Computed values

1. CeHfO4 (space group C2/c), (010) surface: r2SCAN meta-GGA (remark: on (010), O next to Ce and Hf, H to O) dissociative chemisorption energy of H2O with neighbouring fragments, using the run's exchange-correlation functional -0.77 eV
2. orthorhombic YVO3 (space group #62), (121) face: r2SCAN meta-GGA (remark: on (121), O next to V and Y, H to O) dissociative chemisorption energy of H2O with neighbouring fragments, using the run's exchange-correlation functional -1.56 eV